[SevenNet-l3i5 (machine-learned potential)] CrAl4 intermetallic (space group I4/m, No. 87) (remark: doubtful: it relaxed to a cell whose proportions differ from the given one's by over 8%): bulk modulus = 115 GPa